* TiAsS (space group #71): r2SCAN interband imaginary permittivity ε″ at 3 eV 19, interband imaginary permittivity ε″ at 5 eV 10
* Al₂PtPd (space group #225): r2SCAN formation energy -0.97 eV per atom
* Zn₂Pd₆As (space group #136): r2SCAN d_NN(Pd–As) 2.51 Å, d_NN(Pd–Zn) 2.56 Å
* NiSbAs (space group #31): r2SCAN electron occupation of the 4s subshell per arsenic atom 1.8, occupied As 4s band center relative to the Fermi level -11.17 eV, electron occupation of the 4p subshell per arsenic atom 3.6, occupied As 4p band center relative to the Fermi level -3.56 eV
* GaYGe (space group #109): r2SCAN optical dielectric constant (real part, 633 nm) -1.6, Im(ε) at 633 nm 22
* Co₃BiO₈ (space group #4): r2SCAN+U shifted to the HSE06 gap n(589 nm) at 34° from the a axis 3.04, refractive index at 589 nm at 34° to the c axis 3.13, real part of the refractive index for E ∥ b at 589 nm 3.15
* Ca2IClF2 (space group P4mm): r2SCAN+rVV10 electron mass m* in the basal (ab) plane 0.75 m0, c-axis electron effective mass 0.66 m0
* Ga₄Ag₄Ca₃ (space group #71): r2SCAN hyperbolic window width 0.00 eV, mean imaginary part of the interband dielectric function from 800 to 2500 nm 35
* Na₃As (space group #185): r2SCAN electric field gradient (EFG) V_zz at arsenic nuclei 2.09 ×10²¹ V/m², EFG asymmetry parameter η at the As site 0.16, magnitude of C_Q(As) 15.7 MHz, highest nuclear quadrupole resonance frequency of arsenic 7.90 MHz
* Pr2MoB2O9 (space group P-1): r2SCAN elastic stiffness C44 35.2 GPa, elastic stiffness C55 52.4 GPa, elastic stiffness C66 37.4 GPa, elastic stiffness C14 5.4 GPa, elastic stiffness C15 -9.7 GPa, elastic stiffness C16 -7.5 GPa
* CuO (space group I4/m): r2SCAN calculated rate of change of the minimum vertical gap with the natural logarithm of volume -1.13 eV, volume dependence of the magnetic moment, ∂ln m/∂ln V 0.33, bulk modulus (K) 86.3 GPa
* AlCs₄SbCl₁₂ (space group #123): r2SCAN+rVV10 energy offset between the first and second valence bands 0.04 eV